Calculated properties

Compound, Space group, Functional, Result
Au2V4C3 (001), "C2/m, No. 12", r2SCAN, work function φ 5.0 eV
GaBe8Zn3Te12, "P1, No. 1", G0W0 with spin-orbit coupling, computed E_gap 1.3 eV